With DFT (r2SCAN), we obtain for AuCuBaP4 in Fdd2 a volumetric mass density of 5.593 g/cm^3, a nearest-neighbor distance averaged over all atoms of 2.379 Å, a unit-cell edge length a of 6.372 Å, a unit-cell parameter b of 8.768 Å, a lattice parameter c of 22.18 Å and a mean separation ⟨d⟩ between gold and its 2 closest neighbors of 2.358 Å.
Calculations on an isolated sheet of Sn2HfS6 with hybrid DFT (HSE06) yield a valence band maximum below the vacuum level of 7.58 eV.
Calculations on a sheet of 1T-NbTe2 in P-3m1 (1 layer) with DFT-LDA yield an energy of cleavage of 0.33 J/m^2.
With HISS, we obtain for the Cu7Pd3(100) surface in C2/m (19.3 Å film) (remark: doubtful) a workfunction of 4.25 eV.
Calculations on neutral interstitial niobium in NbTaO5 in P2/m (28-atom cell, from the pure elements) with DFT (PBEsol) (remark: doubtful) yield a formation enthalpy of 0.46 eV.
With DFT (r2SCAN), we obtain for a neutral tungsten antisite on the selenium site (site 3 of 6) in a sheet of WZrPdSe6 (27-atom cell) a workfunction of 5.30 eV.
With hybrid DFT (HSE06), we obtain for BaCaZnNSb in P21/m a theoretical band gap of 0.96 eV.
With hybrid DFT (HSE06), we obtain for the La3PAs2(001) surface in Immm (6.4 Å film) (remark: doubtful: the run may have ended in a false, metastable or unconverged electronic or spin state) a theoretical band gap of 0.00 eV.
With PET-OMat-S (machine-learned potential), we obtain for Sc substituting for Ge in FeGe2 in I4/mcm (1 in 16) an energy of substitution of -1.21 eV.
With rVV10, we obtain for neutral hydrogen in an interstitial position in MnCl2Br2 in P-1 (30-atom cell) a total spin moment per cell of 19 μ_B and a max. atomic spin moment m_s of 3.529 μ_B.
Calculations on the (110) surface of CaBiO2I in Cmcm (5.2 Å film) with hybrid DFT (HSE06) yield a theoretical direct band gap of 4.303 eV.
Calculations on a hafnium-for-tantalum substitution in AlTa2C MAX phase (1 in 16) with hybrid DFT (HSE06) yield a density of states within about 0.4 eV of the Fermi energy of 0.246 states/eV per atom.
Calculations on Ta3W2Ru in P4/mmm with PET-OMAD-S (machine-learned potential) yield a minimum optical phonon frequency ω_min at the Γ point (imaginary modes negative) of 76.98 cm⁻¹.
With rVV10, we obtain for MoZrS2Te2 in Cm a minimum optical phonon frequency ω_min at the Γ point (imaginary modes negative) of 79.63 cm⁻¹.
Calculations on AlScLa2O6 in R-3 with MACE-MPA-0 (machine-learned potential) yield a Voigt–Reuss–Hill shear modulus of 69.50 GPa, a VRH Young's modulus of 183.9 GPa, a maximum phonon frequency at Γ (simulation cell) of 677.9 cm⁻¹, a Poisson's ratio (Voigt–Reuss–Hill average) of 0.323, a v_L (polycrystal) of 6.638 km s⁻¹ and a transverse wave speed c_T in a polycrystalline solid of 3.391 km s⁻¹.
With PBEsol+SOC, we obtain for the Co2Si3(0001) surface in P-3m1 (13.9 Å film) a workfunction of 4.68 eV.
With hybrid DFT (HSE06), we obtain for VTi2Zr2C5 in R-3m a density of states within about 0.4 eV of the Fermi energy of 0.182 states/eV per atom.
Calculations on the neutral vanadium vacancy (site 3 of 6) in V16SiC4 in C2/m (42-atom cell) with hybrid DFT (HSE06) yield a density of states within about 0.4 eV of the Fermi energy of 0.493 states/eV per atom.
With vdW-DF, we obtain for the RhAgRb2Cl6(110) surface in Fm-3m (10.5 Å film) a theoretical band gap of 0.24 eV.
Calculations on a (010)-cut slab of NiRuMo (about 8 Å thick (on the ordered crystal's own axes), with Ir for the outermost Ni) with HISS yield a theoretical band gap of 0.00 eV.
Calculations on an isolated sheet of Sn2ZrS5Se in Cm (2 layers) with DFT (r2SCAN) yield a valence band maximum below the vacuum level of 6.41 eV.
With DFT (r2SCAN), we obtain for a manganese-for-tin substitution in fluorite-type Sn2Pt in Fm-3m (1 in 16) (remark: doubtful) an energy of substitution of -0.52 eV.
With hybrid DFT (HSE06), we obtain for the (110) surface of TaIr in I41/amd (9.6 Å film) a theoretical band gap of 0.00 eV.
Calculations on a neutral niobium antisite on the tantalum site (14-fold site) in ordered Ta1.5Nb0.5Mo in P4/mmm (24-atom cell) with DFT (r2SCAN) yield a density of states within about 0.4 eV of the Fermi energy of 0.960 states/eV per atom.